DFT results

[r2SCAN] ordered ZnS₀.₅Te₀.₅ in R3m, no. 160, phosphorus dopant on a sulfur site, 1 in 7 (remark: doubtful: it includes the strain energy of another functional's geometry): substitution energy = 1.62 eV
[LAK] Mg₂CdZnS₄ in R3̄m, no. 166, (112̄0) facet, 7.4 Å film (remark: doubtful: it includes the strain energy of another functional's geometry): E_surf = 0.65 J m-2
[LDA] In₃PAs₂ in Imm2, no. 44, (010) facet, 6.3 Å film: E_surf = 0.70 J m-2
[PBEsol] RuNiSi₂ in P2₁, no. 4, (001) facet, 4.6 Å film: nearest-neighbor distance averaged over all atoms = 2.357 Å, extent of the slab's atomic coordinates along the surface normal = 2.959 Å, shortest interatomic distance = 2.319 Å
[PBEsol] Hf5C2N3 in C2/m, B substituting for C, 1 in 6: near-Fermi-level density of states (DOS, window half-width ≈ 0.4 eV) = 0.229 states/eV per atom
[PBEsol] B20 RuSi, neutral ruthenium vacancy, 32-atom cell, Si-rich: formation energy E_f = 0.23 eV
[LDA] cubic K₃Sb in Fm3̄m, no. 225, (110) facet, 17.4 Å film: E_vac − E_CBM = 2.48 eV; vs lab value: K3Sb (cubic, Fm-3m): electron affinity 0.9 eV (p-type photocathode)
[SevenNet-0 (machine-learned potential)] CoCu3 in Pm-3m: aggregate compressional wave velocity VP = 4.960 km s⁻¹, polycrystalline shear wave velocity = 2.258 km s⁻¹, ΘD (elastic) = 333.1 K
[PBE] Pt2Mo-type MoNi₂, (110) facet, 4.2 Å film: near-Fermi-level density of states (DOS, window half-width ≈ 0.2 eV) = 0.976 states/eV per atom
[PBE] Ga₆AsP₄N in P1, no. 1: ΔHf = -0.33 eV/atom
[PBE] CoNi₄Si₁₀ in C2/m, no. 12: lattice parameter a = 12.72 Å, unit-cell edge length b = 3.839 Å, unit cell dimension c = 9.366 Å, mass per unit volume = 4.807 g/cm^3, nearest-neighbor distance averaged over all atoms = 2.330 Å, β angle of the conventional unit cell = 119.7 degrees
[SCAN] Ga₂O₃, (100)-oriented slab, about 12 Å thick, with In for the outermost Ga: ionization potential (IP) = 7.06 eV
[PBEsol] ordered Mg₀.₅Zn₀.₅O in R3̄m, no. 166, neutral oxygen vacancy, 28-atom cell, from the pure elements: formation energy E_f = 5.18 eV
[BLYP] NiCuAl₂ in Cm, no. 8, (010) facet, 7.3 Å film: work function Φ = 3.66 eV
[MACE-MPA-0 (machine-learned potential)] GaBN₂ in P3m1, no. 156, lead dopant on a gallium site (site 1 of 3), 1 in 12: substitution energy = 4.98 eV
[PBE] Li₂AuP in P6₃/mmc, no. 194, (0001) facet, 11.7 Å film: nearest-neighbor distance averaged over all atoms = 2.525 Å, extent of the slab's atomic coordinates along the surface normal = 10.20 Å, shortest interatomic distance = 2.479 Å